DFT results

| Formula | Symmetry | Theory | Result |
|---|---|---|---|
| SbAsO4 | P21/m | DFT (r2SCAN) | highest Γ-point phonon frequency without LO–TO splitting 896 cm-1; phonon frequency ω of the strongest Raman-active mode with 700 < ω < 1400 cm⁻¹ 882 cm-1; Raman efficiency of the most intense line between 700 and 1400 cm⁻¹ 734.2 10⁻⁹ per cm and steradian; total Raman efficiency S_tot in the 700–1400 cm⁻¹ window without LO lines 830.9 10⁻⁹ per cm and steradian; fraction of the full spectrum's integrated Raman intensity due to the strongest line from 700 to 1400 cm⁻¹ 41 % |
| Sr₂PdO₃ | Immm, no. 71 | DFT (r2SCAN) | highest Γ-point phonon frequency without LO–TO splitting 624 cm-1; frequency of the lowest-lying optical mode -89 cm-1 |